Simulation summary

At the r²SCAN level, CaHfSiO5 in C2/c shows a theoretical density of 5.35 g/cc, an energy above the convex hull of competing phases of 7 meV atom⁻¹ and a cohesive energy (E_coh) of 6.88 eV/atom.

According to r²SCAN, LaRu3B2 in P6/mmm has a theoretical density of 9.46 g/cc, an energy above the convex hull of competing phases of 51 meV atom⁻¹, a cohesive energy (E_coh) of 6.30 eV/atom and a density of states at the Fermi energy of 0.65 per eV per atom.

According to r²SCAN, KPaF6 in Cmme has a theoretical density of 4.75 g/cc, an energy above the convex hull of competing phases of -35 meV atom⁻¹ and a cohesive energy (E_coh) of 5.46 eV/atom.

At the r²SCAN level, ScMgHf in P-3m1 shows a theoretical density of 5.86 g/cc, an energy above the convex hull of competing phases of 37 meV atom⁻¹, a cohesive energy (E_coh) of 4.02 eV/atom and a density of states at the Fermi energy of 0.91 per eV per atom.

According to rev-vdW-DF2, silver magnesium fluoride (Ag2MgF4) in No. 139 has a theoretical density of 5.55 g/cc and an energy above the convex hull of competing phases of 39 meV atom⁻¹.

According to r2SCAN+rVV10, half-Heusler ZrRuSb has a theoretical density of 8.36 g/cc, an energy above the convex hull of competing phases of 79 meV atom⁻¹, a cohesive energy (E_coh) of 5.81 eV/atom and a density of states at the Fermi energy of 1.31 per eV per atom.

According to r²SCAN, lanthanum ruthenium carbide (LaRu3C) in No. 221 has a theoretical density of 10.10 g/cc, an energy above the convex hull of competing phases of 141 meV atom⁻¹, a cohesive energy (E_coh) of 6.13 eV/atom and a density of states at the Fermi energy of 0.48 per eV per atom.

According to r²SCAN, SmPt2B2C in No. 139 has a theoretical density of 12.18 g/cc, an energy above the convex hull of competing phases of 26 meV atom⁻¹ and a density of states at the Fermi energy of 0.36 per eV per atom.